Simulation summary

Calculations on a surface O atom (bonded to 3 Ti, and to Si of the adsorbate; 0.2 Å above the adsorbate-free surface's top heavy atom) beside the adsorbed product of the step O-H* + Si2Cl6 → O-Si(SiCl3)Cl2* + HCl (SiCl3 = trichlorosilyl) on (111) surface of TiN with a full oxygen overlayer where the next nitrogen layer would lie and hydrogen on every third oxygen atom (at a coverage of 1.08/nm²) with r²SCAN+rVV10 (remark: an idealized termination; the product may have lower forms) yield a shortest O–Ti bond length of 2.19 Å, a maximum O–Ti bond length of 2.24 Å and a length of the O-Si bond to the adsorbed species of 1.64 Å.